First-principles data

[DFT (r2SCAN)] AgPd2Ca2 (C2/c, No. 15): bulk modulus = 64 GPa
[TASK] HfSe2 (P42/nmc): mean electron mass = 0.49 electron masses